DFT results

HSE06+D3(BJ) predicts that CH2N4 (space group P1) (at 6 gigapascals) has a lowest optical phonon at the zone centre (negative if imaginary) of 148.8 cm⁻¹.
r²SCAN+D3(BJ) gives GaBrI2 (space group P-1) (at 4 GPa) a lowest optical phonon at the zone centre (negative if imaginary) of 39.46 cm⁻¹.
DFT-PBEsol predicts that Ta3Tl (space group P4/mmm) (at 4.5 gigapascals) has a lowest optical phonon at the zone centre (negative if imaginary) of 113.2 cm⁻¹.
DFT-PBEsol predicts that CdHg2ZnTeS3 (space group Amm2) has a lowest optical phonon at the zone centre (negative if imaginary) of 23.93 cm⁻¹.